DFT results

amorphous HfO2 with 6.7 OH per nm², reaction Hf(NMe2)4 → HfC8H24N4(H)* (in which the surface's O-H bond parts, with what it took from the surface in brackets; Hf(NMe2)4 = tetrakis(dimethylamido)hafnium) at a full inhibitor layer of 3-hexyne (bound by hexyne + H* → C6H11*; 2.5 per nm²), less one molecule per cell,, 1.19 nm² cell / rev-vdW-DF2//r²SCAN+rVV10 (remark: not checked against measurements; one patch of a glass that a learned potential made) / reaction energy with the products still adsorbed, referenced to the separated reactants -1.27 eV
the reaction SiF3* → SiF2* + F* on Ru(0001) / r²SCAN+rVV10//rev-vdW-DF2 (remark: not checked against measurements) / reaction energy with each species adsorbed separately 0.77 eV
otherwise unpassivated GaN(10-10) surface, reaction CH3* + H* → CH4(g) (recombinative desorption) at two bonded surface atoms (Ga-CH3 and N-H), 1.32 nm² cell / ωB97M-V//r²SCAN+rVV10 (remark: not checked against measurements) / reaction energy ΔEr to the isolated products 1.75 eV / ΔE_rxn (adsorbed products, before desorption) 1.47 eV / energy required to desorb the gaseous product 0.28 eV
reaction cyclo[CH(SiI3)CHCHCHCH]* → cyclo[CH(SiI2)CHCHCHCH]* + I* on Si-terminated C49-TiSi2(021) (axes a < c < b) / rev-vdW-DF2 (remark: not checked against measurements) / reaction energy with each species adsorbed separately -1.12 eV
reaction Al(N(CH3)2)I2* → AlI2* + N(CH3)2* on Al-terminated θ-CuAl2(001) / optB88-vdW//rev-vdW-DF2 (remark: this method puts whole depositions too far uphill) / reaction energy with each species adsorbed separately 0.29 eV
elementary step cyclo[CH2CH2CH2CH2CHCH]* → cyclo[CH2CH2CH2CHCHCH]* + H* on the Mo(321) surface / rev-vdW-DF2 (remark: not checked against measurements) / reaction energy with each species adsorbed separately -0.73 eV
Ta(110) + 0.8 Cl nm⁻² (terrace), etch step *TaCl4 + *Cl → TaCl5(g) (the Ta is an adatom, and takes Cl from the terrace), 1.23 nm² cell / rev-vdW-DF2//r²SCAN+rVV10 (remark: not checked against measurements; its electronic state is in doubt; the initial surface has a lower form) / ΔE_rxn with the product adsorbed in its lowest-energy form found 0.59 eV
BHF2(a) → BF2(a) + H(a) on the W(110) facet / r²SCAN+rVV10//rev-vdW-DF2 (remark: not checked against measurements) / reaction energy with each species adsorbed separately 0.00 eV
surface reaction MoCl2(ads) + H(ads) → MoCl(ads) + HCl(ads) on Si-terminated hexagonal MoSi2(10-11) / RPBE//rev-vdW-DF2 (remark: this method puts whole depositions too far uphill; a bond is so stretched that an adsorbate may be little more than its pieces) / reaction energy with each species adsorbed separately 0.88 eV
Me-amd* + H2O* → HMe-amd* + OH* on the Rh(111) surface, HMe-amd: N,N'-dimethylacetamidine, Me-amd: N,N'-dimethylacetamidinate / r²SCAN+rVV10//rev-vdW-DF2 (remark: not checked against measurements; the slab's lower magnetic state isn't used) / reaction energy with each species adsorbed separately -0.10 eV
a-Si3N4 with 4.3 NH2/nm² and 4.3 NH/nm², reaction N-H* + MoCl5 → N-MoCl4* + HCl at a full inhibitor layer of acetic acid (bound by AcOH + NH2* → C2H3O2* + NH3; 4.3 per nm²), less one molecule per cell,, 1.16 nm² cell / HSE06-D3(BJ)//r²SCAN+rVV10 (remark: not checked against measurements; its edge-sharing tetrahedra may be unusually reactive; one patch of a glass that a learned potential made; the by-product is still bonded; the slab has a lower form) / E_rxn (isolated reactants to intermediate, byproduct retained) -1.49 eV
CH3N* → CH3* + N* on the Si-terminated Mo3Si(110) surface / RPBE//rev-vdW-DF2 (remark: not checked against measurements) / reaction energy with each species adsorbed separately 0.16 eV
CH2CHCHC(ads) → CHCHCHC(ads) + H(ads) on Si-terminated tetragonal WSi2(112) / RPBE//rev-vdW-DF2 (remark: not checked against measurements; the surface itself rearranges) / reaction energy with each species adsorbed separately 0.42 eV
MoO2(NH)* → MoO(NH)* + O* on the Mo/N-terminated β-Mo2N(001) surface / optB88-vdW//rev-vdW-DF2 (remark: this method puts whole depositions too far uphill) / reaction energy with each species adsorbed separately 0.19 eV
H-Si(100) surface (2×1, 1 H on each dimer atom), etch step F2(g) → F (on a further Si and a further Si) + F (on a further Si), with the surface's Si-Si and Si-Si parted (the first reaction of F2 near the Si-O back bond of (*O)(*Si)(*SiH)SiH; O inserted in one of its back bonds), 1.18 nm² cell / rev-vdW-DF2//r²SCAN+rVV10 (remark: not checked against measurements) / energy of the product state with respect to the non-interacting reactants -5.25 eV
the reaction Ti(C6H6)* → Ti* + C6H6* on Al-terminated Al3Ti(110) / r²SCAN+rVV10//rev-vdW-DF2 (remark: this method puts whole depositions too far uphill) / reaction energy with each species adsorbed separately 1.87 eV
the reaction H2* + I* → HI* + H* on Al-terminated γ-TiAl(110) / r²SCAN+rVV10//rev-vdW-DF2 (remark: not checked against measurements; the slab's lower magnetic state isn't used) / reaction energy with each species adsorbed separately 0.64 eV
the reaction CH2CHNCH2* → CH2CNCH2* + H* on Si-terminated NiSi2(111) / optB88-vdW//rev-vdW-DF2 (remark: not checked against measurements) / reaction energy with each species adsorbed separately 0.66 eV
the reaction Ir(CH2CHCHCH2)* + O* → Ir(CH2CHCCH2)* + OH* on Ir(111) / r²SCAN+rVV10//rev-vdW-DF2 (remark: this method puts whole depositions too far uphill) / reaction energy with each species adsorbed separately 0.37 eV
amorphous SiO2 surface bearing 4.1 OH groups per nm², reaction [C4H7O2]* + Hf(NMe2)4 → NMe2* + [C4H7O2]Hf(NMe2)3 (Hf(NMe2)4 = tetrakis(dimethylamido)hafnium) at a full inhibitor layer of butanoic acid (bound by nPrCOOH + OH* → C4H7O2* + H2O; 3.4 per nm²), less one molecule per cell,, 1.45 nm² cell / r²SCAN+rVV10 (remark: not checked against measurements; one patch of a glass that a learned potential made; the by-product is still bonded; the slab has a lower form) / E_rxn (isolated reactants to intermediate, byproduct retained) -0.48 eV
otherwise H-saturated 4H-SiC(0001), reaction SiH2Cl2(g) → SiHCl2* + H* (dissociative adsorption) at two neighbouring top atoms (bare Si and bare Si), 0.98 nm² cell / rev-vdW-DF2//r²SCAN+rVV10 (remark: not checked against measurements; its electronic state is in doubt) / overall reaction energy, from the separated reactants to the product -2.84 eV
the reaction CH3NCH* → CH3N* + CH* on Si-terminated NbSi2(10-12) / optB88-vdW//rev-vdW-DF2 (remark: not checked against measurements) / reaction energy with each species adsorbed separately -1.10 eV
reaction CHC* → CH* + C* on Si-terminated TiSi(210) (axes b < c < a) / optB88-vdW//rev-vdW-DF2 (remark: not checked against measurements; the surface itself rearranges) / reaction energy with each species adsorbed separately 0.47 eV
amorphous Al2O3 with 7.2 OH per nm², reaction O-H* + WF6 → O-WF5* + HF at a full inhibitor layer of aniline (bound by aniline + OH* → C6H6N* + H2O; 4.5 per nm²), less one molecule per cell,, 1.11 nm² cell / r²SCAN+rVV10 (remark: not checked against measurements; one patch of a glass that a learned potential made; other bonds change too; the slab has a lower form) / ΔE_rxn (separated reactants → separated products) 0.06 eV
Ta3N5 with an amorphous structure, reaction Ta-N + HF → Ta-F + H-N of one molecule with one Ta-N bond, mean over 3 typical bonds / rev-vdW-DF2 on r²SCAN+rVV10 geometries (remark: the same calculation in r2SCAN+rVV10 missed its lab check on reaction energies; a learned potential made the glass; the search is unsure in glasses with a metal; many such bonds gave no path; at some sites the attacked bond doesn't fully break; at some sites the search may have missed a lower form) / energy change on reaction, starting from the free gas and the gas-free glass (negative when favoured) 0.00 eV
dissociation of adsorbed CH3CCH into adsorbed CH3CC and H on the Al/Sc-terminated Al3Sc(111) surface / RPBE//rev-vdW-DF2 (remark: not checked against measurements) / reaction energy with each species adsorbed separately 0.58 eV
TaN(10-11) surface reaction (CH3)3CN* → CH3C(CH2)(CH3)N* + H* (ε phase, N-terminated slab) / rev-vdW-DF2 (remark: not checked against measurements) / reaction energy with each species adsorbed separately -0.48 eV
CH2CO(a) → CHCO(a) + H(a) on the Co(0001) facet / RPBE//rev-vdW-DF2 (remark: not checked against measurements) / reaction energy with each species adsorbed separately -0.46 eV
CCC* → C2* + C* on Ru/Si-terminated RuSi(110) (CsCl structure) / rev-vdW-DF2 (remark: not checked against measurements) / reaction energy with each species adsorbed separately 0.28 eV
(100) surface of Si0.5Ge0.5 in the 2×1 reconstruction with one H at each end of every dimer, etch step (*Ge)2(*SiH)GeH + F(g) → (*Ge)2(*SiH)Ge• + HF(g) (F• taking H), 1.22 nm² cell / HSE06-D3(BJ)//r²SCAN+rVV10 with a CCSD(T) cluster correction (remark: not checked against measurements; one random arrangement of the alloy) / ΔE (separated reactants → separated products) -2.75 eV / final-state energy relative to the separated reactants (products still adsorbed) -2.90 eV / E_des of the gaseous product 0.15 eV
non-crystalline SiOCN with 11 atom % H (represented by Si40O40N18C10H14), reaction Si-O + H2 → Si-H + H-O of one molecule with one Si-O bond, at one 1.67 Å bond picked for a low transition state, with the attacked Si bonded to 3 O and 1 C, and the leaving O to 2 Si at an angle of 158° to the bond / rev-vdW-DF2 on r²SCAN+rVV10 geometries (remark: the same calculation in r2SCAN+rVV10 missed its lab check on reaction energies; the glass is a bond-switching model) / energy change on reaction, starting from the free gas and the gas-free glass (negative when favoured) 1.06 eV